Relaxed structures from a DFT study of Cd on Ga's site at the Sb core of the 30° Shockley partial in GaSb (F-43m)

They can include metastable forms and reference structures, such as a clean host or a free molecule. Learned potentials proposed many of the starting structures, and made any amorphous part.

The defect in the dipole's cell (CdGa287Sb288, charge -1), relaxed in r2SCAN:
576
Lattice="23.1983 -21.2788 1.0439 21.9976 21.2788 -0.9209 0 0 17.3492" pbc="T T T"
Sb 13.515 10.18 -0.386
Ga 31.075 11.07 -0.311
Sb 18.606 6.639 -0.197
Sb 26.13 6.625 -0.163
Ga 21.115 7.511 -0.163
Ga 28.625 7.506 -0.221
Sb 21.085 10.165 -0.176
Sb 28.593 10.156 -0.226
Ga 23.59 11.042 -0.17
Ga 16.041 11.054 -0.247
Sb 16.069 13.719 -0.218
Ga 26.086 14.577 -0.164
Sb 23.707 3.086 -0.078
Ga 18.671 3.986 -0.128
Ga 26.2 3.973 -0.105
Sb 23.587 13.695 -0.133
Ga 18.593 14.596 -0.143
Sb 26.109 17.223 -0.087
Sb 18.658 17.254 -0.054
Ga 16.488 0.453 0.034
Ga 21.182 18.153 -0.025
Sb 14.059 -0.482 0.111
Ga 23.827 0.434 0.051
Ga 14.035 -3.144 0.288
Ga 29.063 -3.093 0.265
Sb 31.691 -7.498 0.434
Sb 34.226 -3.873 0.433
Ga 11.615 -6.843 0.482
Ga 34.209 -6.558 0.534
Sb 11.635 -4.238 0.482
Sb 9.078 -7.579 0.644
Ga 6.591 -3.152 0.736
Ga 36.773 -3.034 0.93
Sb 6.636 -0.517 0.883
Ga 4.234 0.452 1.022
Sb 44.594 -0.459 1.186
Ga 42.121 0.445 1.25
Sb 4.599 3.1 1.323
Sb 36.932 -0.389 1.408
Ga 7.158 3.998 1.435
Sb 7.182 6.663 1.483
Ga 37.319 4.055 1.624
Sb 37.357 6.693 1.658
Ga 9.72 7.509 1.696
Sb 12.356 3.03 1.847
Sb 34.833 3.22 1.826
Ga 32.362 7.565 1.799
Sb 32.343 10.202 1.825
Ga 12.257 11.106 1.753
Sb 10.425 -0.683 1.913
Ga 14.852 3.974 1.947
Sb 14.812 6.638 1.865
Sb 29.888 6.636 1.937
Sb 17.312 10.179 1.936
Ga 29.947 3.981 2.006
Sb 22.375 6.627 2.016
Ga 17.328 7.518 1.956
Ga 24.876 7.508 2.007
Sb 24.845 10.161 1.995
Ga 27.344 11.045 1.951
Ga 19.827 11.055 1.99
Sb 19.841 13.713 2.03
Sb 27.339 13.695 1.984
Ga 22.352 14.598 2.048
Sb 32.517 -0.434 2.132
Sb 19.941 3.093 2.066
Sb 27.463 3.09 2.066
Ga 22.442 3.974 2.077
Sb 22.406 17.255 2.136
Ga 24.915 18.155 2.113
Sb 25.13 -0.452 2.21
Ga 12.766 0.405 2.219
Ga 20.095 0.444 2.239
Ga 27.622 0.437 2.168
Sb 17.609 -0.447 2.28
Sb 20.267 -18.168 2.386
Ga 22.774 -17.271 2.357
Sb 22.839 -14.614 2.435
Ga 22.83 -6.64 2.439
Sb 22.769 -3.986 2.367
Ga 17.749 -3.101 2.388
Ga 25.27 -3.103 2.373
Ga 17.852 -13.709 2.496
Ga 25.353 -13.731 2.451
Sb 17.855 -11.059 2.519
Sb 25.372 -11.07 2.477
Ga 20.353 -10.177 2.474
Ga 27.885 -10.183 2.525
Sb 20.329 -7.524 2.453
Sb 27.876 -7.523 2.494
Ga 15.311 -6.658 2.529
Sb 15.269 -4.005 2.472
Sb 30.351 -3.976 2.477
Ga 32.861 -3.051 2.53
Ga 30.392 -6.636 2.576
Ga 10.353 -3.242 2.57
Sb 32.944 -11.089 2.686
Ga 12.851 -10.22 2.659
Sb 12.833 -7.58 2.685
Sb 35.477 -7.494 2.739
Ga 34.808 0.708 2.661
Ga 7.829 -6.673 2.827
Sb 7.839 -4.032 2.881
Ga 38.011 -6.649 2.983
Cd 8.126 0.482 3.032
Sb 38.065 -3.989 3.071
Ga 40.615 -3.125 3.168
Sb 3.07 -0.456 3.22
Ga 0.595 0.447 3.286
Sb 40.887 -0.471 3.403
Ga 38.421 0.394 3.504
Sb 8.465 3.173 3.612
Sb 38.541 3.085 3.734
Ga 36.114 7.559 3.846
Ga 11.003 3.942 3.926
Sb 11.023 6.619 3.897
Ga 33.627 4.171 3.987
Sb 33.592 6.778 3.979
Ga 13.53 7.532 4.007
Sb 13.528 10.205 3.952
Ga 31.094 11.06 4.018
Sb 18.597 6.631 4.142
Ga 28.635 7.52 4.111
Sb 28.6 10.17 4.109
Ga 16.048 11.076 4.092
Sb 16.065 13.739 4.124
Sb 16.145 3.093 4.159
Sb 31.209 3.093 4.158
Ga 18.659 3.974 4.214
Ga 26.203 3.972 4.229
Sb 26.142 6.627 4.171
Ga 21.107 7.508 4.176
Sb 21.085 10.164 4.161
Ga 23.592 11.047 4.167
Sb 23.6 13.702 4.203
Ga 18.588 14.604 4.202
Ga 26.103 14.59 4.171
Ga 31.276 0.412 4.311
Sb 23.713 3.089 4.256
Sb 26.15 17.242 4.252
Sb 18.642 17.26 4.298
Ga 21.162 18.155 4.319
Sb 28.806 -0.453 4.392
Sb 21.394 -0.449 4.393
Ga 16.286 0.447 4.421
Ga 23.878 0.438 4.371
Sb 24.01 -18.166 4.517
Ga 26.539 -17.277 4.534
Ga 21.507 -3.102 4.526
Sb 13.789 -0.476 4.527
Ga 19.025 -17.274 4.573
Sb 19.088 -14.616 4.645
Sb 26.605 -14.614 4.621
Ga 21.589 -13.727 4.611
Sb 21.602 -11.069 4.639
Ga 24.109 -10.185 4.641
Sb 24.089 -7.528 4.618
Ga 19.075 -6.644 4.622
Ga 26.598 -6.647 4.647
Sb 19.016 -3.991 4.554
Sb 26.542 -3.992 4.566
Ga 14.002 -3.124 4.636
Ga 29.048 -3.097 4.608
Ga 29.127 -13.72 4.691
Sb 29.157 -11.055 4.709
Ga 16.607 -10.181 4.698
Sb 16.582 -7.532 4.683
Sb 14.121 -11.088 4.792
Ga 31.683 -10.174 4.829
Sb 31.698 -7.497 4.771
Ga 11.544 -6.642 4.838
Sb 11.512 -3.974 4.834
Sb 34.245 -3.876 4.768
Ga 34.218 -6.561 4.869
Sb 9.07 -7.571 4.97
Ga 6.65 -3.13 5.127
Ga 36.816 -3.079 5.246
Ga 34.898 0.701 5.173
Sb 6.851 -0.49 5.301
Ga 4.396 0.439 5.384
Sb 44.514 -0.456 5.555
Ga 42.036 0.447 5.635
Sb 4.609 3.108 5.648
Sb 37.181 -0.461 5.69
Ga 7.144 4.034 5.726
Sb 7.184 6.685 5.838
Ga 37.347 4.059 5.919
Sb 37.368 6.696 5.99
Ga 9.727 7.511 6.027
Sb 34.876 3.198 6.075
Ga 12.257 11.109 6.093
Sb 12.315 3.041 6.184
Sb 14.8 6.625 6.206
Ga 32.355 7.576 6.181
Sb 32.341 10.211 6.182
Ga 14.84 3.955 6.294
Ga 29.938 3.986 6.304
Sb 29.881 6.64 6.275
Ga 17.319 7.509 6.295
Ga 24.878 7.504 6.339
Sb 17.309 10.172 6.27
Sb 24.842 10.156 6.331
Ga 19.826 11.048 6.327
Ga 27.341 11.034 6.291
Sb 27.328 13.682 6.328
Sb 32.746 -0.376 6.412
Sb 19.946 3.093 6.4
Sb 27.456 3.09 6.406
Ga 22.445 3.973 6.413
Sb 22.377 6.626 6.35
Sb 19.844 13.706 6.363
Ga 22.355 14.595 6.381
Ga 24.914 18.157 6.437
Ga 20.121 0.443 6.534
Sb 22.408 17.252 6.465
Sb 17.642 -0.454 6.55
Sb 25.096 -0.455 6.575
Ga 27.573 0.437 6.55
Sb 20.252 -18.166 6.728
Ga 22.763 -17.269 6.695
Sb 22.766 -3.989 6.709
Ga 17.753 -3.107 6.712
Ga 25.266 -3.106 6.714
Ga 12.546 0.427 6.74
Sb 22.834 -14.612 6.773
Ga 17.86 -13.707 6.827
Ga 25.347 -13.722 6.787
Sb 25.373 -11.062 6.814
Ga 20.356 -10.177 6.813
Sb 20.327 -7.524 6.795
Sb 27.886 -7.512 6.831
Ga 22.828 -6.643 6.78
Sb 15.273 -4.012 6.79
Sb 30.375 -3.954 6.808
Sb 17.858 -11.058 6.858
Ga 27.888 -10.174 6.865
Sb 12.837 -7.582 6.946
Ga 15.319 -6.664 6.854
Ga 30.406 -6.619 6.91
Ga 32.89 -3.012 6.852
Sb 32.945 -11.087 7.027
Ga 12.85 -10.222 6.957
Sb 35.473 -7.492 7.083
Ga 10.3 -3.248 7.12
Ga 7.825 -6.731 7.172
Ga 38.003 -6.644 7.335
Sb 7.818 -4.097 7.26
Sb 38.045 -3.981 7.44
Ga 40.589 -3.113 7.52
Sb 3.068 -0.451 7.507
Ga 7.884 0.466 7.539
Ga 0.606 0.457 7.584
Sb 10.263 -0.656 7.747
Sb 40.766 -0.45 7.798
Ga 38.28 0.483 7.943
Sb 8.38 3.084 7.908
Sb 38.513 3.141 8.086
Sb 10.982 6.58 8.239
Ga 36.113 7.562 8.178
Ga 10.964 3.889 8.276
Ga 33.642 4.007 8.296
Sb 33.628 6.663 8.302
Ga 13.505 7.502 8.344
Sb 13.515 10.182 8.288
Sb 28.594 10.154 8.448
Ga 16.041 11.054 8.427
Ga 31.079 11.06 8.362
Sb 16.168 3.089 8.494
Sb 31.175 3.121 8.483
Ga 18.669 3.984 8.547
Sb 18.606 6.638 8.478
Sb 26.13 6.624 8.511
Ga 21.116 7.513 8.513
Ga 28.625 7.504 8.453
Sb 21.087 10.168 8.5
Ga 23.594 11.048 8.505
Sb 16.068 13.719 8.457
Sb 23.594 13.703 8.543
Ga 18.591 14.596 8.533
Ga 26.095 14.589 8.51
Ga 31.404 0.479 8.554
Sb 23.708 3.085 8.595
Ga 26.201 3.972 8.568
Sb 26.119 17.244 8.591
Sb 18.654 17.253 8.622
Sb 21.34 -0.451 8.742
Sb 28.912 -0.445 8.688
Ga 16.451 0.449 8.721
Ga 23.828 0.433 8.724
Ga 21.176 18.153 8.651
Sb 24.013 -18.16 8.848
Sb 14.006 -0.48 8.802
Ga 19.022 -17.27 8.918
Ga 26.54 -17.266 8.856
Sb 19.003 -3.99 8.893
Sb 26.553 -3.984 8.901
Ga 21.495 -3.103 8.863
Ga 29.064 -3.094 8.939
Sb 19.083 -14.612 8.985
Sb 26.604 -14.606 8.954
Ga 21.587 -13.726 8.95
Ga 29.123 -13.71 9.036
Sb 21.606 -11.068 8.977
Ga 16.596 -10.187 9.035
Ga 24.113 -10.183 8.98
Sb 16.568 -7.536 9.022
Sb 24.098 -7.525 8.954
Ga 19.062 -6.644 8.961
Ga 26.607 -6.64 8.983
Ga 14.033 -3.143 8.966
Sb 14.099 -11.068 9.125
Sb 29.154 -11.048 9.054
Sb 31.691 -7.495 9.112
Sb 34.225 -3.872 9.109
Ga 31.682 -10.173 9.167
Ga 11.611 -6.825 9.165
Ga 34.209 -6.558 9.211
Sb 11.623 -4.211 9.163
Sb 9.083 -7.591 9.314
Ga 6.611 -3.136 9.447
Ga 36.771 -3.034 9.604
Sb 6.641 -0.461 9.657
Ga 4.205 0.474 9.736
Sb 44.576 -0.459 9.871
Ga 42.107 0.447 9.931
Sb 4.567 3.118 9.993
Sb 36.928 -0.389 10.079
Ga 7.126 3.986 10.072
Sb 7.178 6.651 10.169
Ga 37.319 4.053 10.297
Sb 37.358 6.691 10.33
Ga 9.716 7.499 10.372
Ga 12.254 11.098 10.43
Sb 12.355 3.043 10.507
Sb 34.832 3.221 10.501
Sb 14.809 6.635 10.538
Ga 32.365 7.558 10.471
Sb 32.347 10.193 10.498
Ga 14.861 3.973 10.622
Sb 29.889 6.634 10.611
Ga 17.327 7.516 10.631
Sb 17.31 10.176 10.61
Ga 27.343 11.037 10.626
Sb 10.36 -0.677 10.674
Sb 19.942 3.092 10.739
Sb 27.463 3.089 10.74
Ga 29.948 3.98 10.68
Sb 22.375 6.626 10.69
Ga 24.876 7.505 10.681
Sb 24.844 10.158 10.669
Ga 19.826 11.053 10.665
Sb 19.84 13.711 10.704
Sb 27.333 13.686 10.659
Ga 22.351 14.596 10.723
Sb 32.516 -0.434 10.807
Ga 27.624 0.436 10.841
Ga 22.443 3.972 10.751
Sb 22.4 17.253 10.812
Ga 24.909 18.151 10.79
Sb 17.609 -0.45 10.948
Sb 25.133 -0.452 10.881
Ga 12.731 0.432 10.923
Ga 20.095 0.442 10.909
Ga 22.769 -17.268 11.031
Sb 22.771 -3.988 11.04
Ga 25.271 -3.103 11.047
Sb 20.263 -18.167 11.062
Sb 22.835 -14.611 11.111
Ga 25.347 -13.727 11.126
Ga 20.354 -10.179 11.147
Sb 20.331 -7.526 11.125
Ga 22.831 -6.642 11.113
Sb 15.273 -4.01 11.143
Ga 17.753 -3.104 11.06
Ga 17.852 -13.711 11.169
Sb 17.856 -11.061 11.192
Sb 25.37 -11.067 11.154
Ga 27.882 -10.177 11.209
Sb 27.874 -7.519 11.174
Ga 15.317 -6.663 11.201
Sb 30.35 -3.975 11.153
Ga 32.86 -3.05 11.205
Ga 12.854 -10.226 11.328
Ga 30.391 -6.635 11.254
Ga 10.336 -3.268 11.275
Ga 34.805 0.708 11.335
Sb 32.94 -11.097 11.364
Sb 12.839 -7.586 11.353
Sb 35.474 -7.5 11.415
Ga 7.83 -6.721 11.499
Sb 7.843 -4.08 11.559
Ga 38.007 -6.653 11.658
Sb 38.06 -3.992 11.746
Ga 8.11 0.446 11.691
Ga 40.607 -3.128 11.844
Sb 3.039 -0.46 11.908
Ga 0.568 0.453 11.971
Sb 40.871 -0.473 12.079
Ga 38.41 0.394 12.18
Sb 8.431 3.064 12.23
Sb 38.538 3.085 12.41
Ga 36.115 7.554 12.519
Ga 11 3.878 12.607
Sb 10.993 6.572 12.574
Sb 13.515 10.18 12.627
Ga 33.627 4.171 12.662
Sb 33.592 6.777 12.656
Ga 13.512 7.499 12.682
Ga 31.099 11.044 12.691
Sb 16.15 3.089 12.833
Sb 31.209 3.093 12.833
Sb 18.598 6.63 12.817
Sb 26.142 6.625 12.845
Ga 28.636 7.516 12.785
Sb 21.087 10.165 12.835
Sb 28.6 10.165 12.783
Ga 23.594 11.049 12.842
Ga 16.037 11.061 12.767
Sb 16.057 13.727 12.798
Ga 26.11 14.593 12.847
Sb 23.714 3.088 12.93
Ga 18.664 3.974 12.888
Ga 26.204 3.971 12.904
Ga 21.109 7.509 12.851
Sb 23.604 13.706 12.878
Ga 18.581 14.596 12.876
Sb 26.157 17.251 12.926
Ga 23.883 0.438 13.042
Ga 31.274 0.412 12.986
Sb 18.633 17.253 12.972
Ga 21.153 18.15 12.994
Sb 21.4 -0.45 13.06
Sb 28.804 -0.452 13.066
Ga 16.298 0.443 13.088
Sb 24 -18.163 13.195
Ga 19.022 -17.272 13.25
Ga 26.527 -17.269 13.217
Sb 19.02 -3.994 13.227
Sb 26.54 -3.989 13.241
Ga 21.51 -3.103 13.198
Sb 13.801 -0.481 13.198
Sb 19.085 -14.615 13.321
Sb 26.598 -14.61 13.3
Ga 21.585 -13.726 13.287
Sb 21.6 -11.068 13.315
Ga 24.106 -10.184 13.318
Sb 24.088 -7.527 13.294
Ga 19.078 -6.646 13.295
Ga 26.595 -6.642 13.324
Ga 14.011 -3.132 13.307
Ga 29.047 -3.096 13.283
Ga 29.123 -13.73 13.373
Sb 29.156 -11.062 13.387
Ga 16.608 -10.184 13.372
Sb 16.586 -7.536 13.356
Sb 31.696 -7.501 13.447
Sb 34.243 -3.878 13.443
Sb 14.124 -11.094 13.462
Ga 31.681 -10.179 13.506
Ga 11.554 -6.665 13.507
Ga 34.216 -6.564 13.545
Sb 11.528 -3.999 13.514
Sb 9.079 -7.592 13.645
Ga 6.673 -3.151 13.776
Ga 34.894 0.701 13.849
Ga 36.813 -3.08 13.921
Sb 6.919 -0.487 13.888
Ga 4.417 0.44 14.024
Sb 44.487 -0.46 14.229
Ga 42.016 0.449 14.309
Sb 4.602 3.101 14.324
Sb 37.175 -0.462 14.368
Ga 7.15 3.964 14.41
Sb 7.193 6.636 14.497
Ga 37.345 4.06 14.595
Sb 37.366 6.697 14.667
Ga 9.724 7.493 14.708
Sb 34.874 3.199 14.751
Ga 12.253 11.099 14.767
Sb 12.323 3.022 14.868
Sb 14.797 6.618 14.882
Ga 32.355 7.575 14.859
Sb 17.307 10.168 14.944
Sb 32.341 10.209 14.862
Ga 14.845 3.95 14.968
Ga 29.938 3.986 14.98
Sb 22.378 6.626 15.024
Sb 29.881 6.64 14.951
Ga 17.318 7.506 14.969
Ga 24.879 7.503 15.012
Sb 24.842 10.154 15.005
Ga 19.824 11.046 15.001
Ga 27.341 11.031 14.964
Sb 19.843 13.703 15.036
Sb 27.328 13.677 15.003
Sb 32.743 -0.376 15.087
Sb 19.949 3.093 15.074
Sb 27.455 3.09 15.081
Ga 22.447 3.973 15.087
Ga 22.353 14.593 15.054
Sb 22.407 17.249 15.135
Ga 24.914 18.156 15.113
Sb 17.662 -0.455 15.213
Ga 20.136 0.444 15.201
Ga 27.572 0.437 15.226
Sb 25.094 -0.454 15.251
Sb 20.248 -18.166 15.405
Ga 22.761 -17.268 15.376
Sb 22.83 -14.61 15.45
Sb 22.765 -3.988 15.385
Ga 17.758 -3.108 15.384
Ga 25.265 -3.104 15.39
Ga 12.58 0.41 15.414
Ga 17.858 -13.706 15.504
Ga 25.343 -13.723 15.468
Sb 17.856 -11.057 15.535
Sb 25.371 -11.062 15.49
Ga 20.354 -10.176 15.49
Ga 27.885 -10.172 15.539
Sb 20.326 -7.523 15.472
Sb 27.884 -7.511 15.505
Ga 15.323 -6.668 15.526
Ga 22.826 -6.642 15.456
Sb 15.28 -4.016 15.464
Sb 30.374 -3.954 15.483
Ga 32.888 -3.012 15.527
Ga 12.854 -10.234 15.629
Sb 12.846 -7.599 15.617
Ga 30.404 -6.619 15.584
Sb 32.942 -11.102 15.701
Sb 35.47 -7.499 15.757
Ga 7.827 -6.742 15.836
Ga 10.315 -3.28 15.789
Sb 7.826 -4.113 15.92
Ga 38 -6.649 16.009
Sb 38.043 -3.985 16.114
Ga 40.587 -3.115 16.195
Sb 3.074 -0.453 16.152
Ga 7.935 0.443 16.175
Ga 0.61 0.456 16.232
Sb 10.311 -0.689 16.373
Sb 40.761 -0.452 16.476
Ga 38.277 0.483 16.619
Sb 8.396 3.061 16.604
Sb 38.512 3.142 16.762
Sb 10.985 6.571 16.918
Ga 36.112 7.564 16.856
Ga 10.977 3.877 16.963
Ga 33.641 4.009 16.973
Sb 33.627 6.665 16.98
Ga 13.505 7.5 17.021
Ga 31.402 0.479 17.23
Sb 16.171 3.09 17.171
Sb 31.175 3.122 17.159
Sb 21.339 -0.449 17.418
Sb 28.91 -0.444 17.364
Sb 24.018 -18.163 17.523
Ga 21.494 -3.101 17.539
Ga 19.021 -17.269 17.595
Ga 26.551 -17.278 17.553
Sb 26.607 -14.615 17.627
Ga 21.585 -13.726 17.628
Sb 24.096 -7.524 17.63
Ga 19.06 -6.642 17.637
Sb 19.002 -3.988 17.57
Sb 26.552 -3.983 17.576
Sb 19.082 -14.611 17.662
Ga 29.129 -13.725 17.697
Sb 21.605 -11.067 17.653
Sb 29.156 -11.059 17.715
Ga 16.594 -10.185 17.712
Ga 24.111 -10.182 17.656
Sb 16.566 -7.534 17.7
Ga 26.605 -6.64 17.658
Sb 14.097 -11.067 17.805
Ga 31.681 -10.176 17.838
